DFT results

## Ta(NMe2)5 adsorbed on α-quartz SiO2(0001) with 9.7 geminal silanols per nm², coverage 0.70 per nm², intact
RPBE-D3//r2SCAN+rVV10 results
remark: the same calculation in r2SCAN+rVV10 missed its lab check
adsorption energy, negative when adsorption is favourable: -0.66 eV